formula & space group & system & method & remark & isotropic component of the aluminum-27 hyperfine interaction [MHz] & ²⁷Al anisotropic hyperfine constant b (A∥ = a + 2b) [MHz] \\
\hline
alpha-Al2O3 & R-3c & Ir on Al's site, charge -2, spin 1, about C3 symmetry, nucleus: Al with 6 O at 1.78 to 2.00 Å, 3.63 Å from the atom with the most spin, mean of 3 alike & DD-PBE0 on HSE06 geometries & this charge is never the stable one; the isotropic part lacks core polarization & 1.50 & 0.41 \\
wurtzite AlN & P63mc & Sn on Al's site, charge 0, spin 1/2, about Cs symmetry, nucleus: Al with 4 N at 1.88 to 1.89 Å, 3.06 Å from the atom with the most spin, mean of 2 alike & HSE06 & this charge is never the stable one; the isotropic part lacks core polarization & -8.03 & 0.27 \\